| formula | symmetry | functional | remark | bulk ballistic conductance per area at 300 K (along [011]) [×10¹⁵ S/m²] |
|---|---|---|---|---|
| RuSi | Pm$\bar{3}$m | PBEsol + non-self-consistent spin-orbit coupling on rescaled r²SCAN geometries | not checked against measurements | 0.431 |